{"formula": "Au(111) on MgTiO3(0001) (ilmenite structure)", "xc": "r²SCAN+rVV10", "remark": "this method failed a lab check: a work of adhesion's change between two substrates", "work of separation [J/m²]": 0.73, "work of adhesion (at most twice the metal's surface energy) [J/m²]": 0.73, "contact angle [degrees]": 114}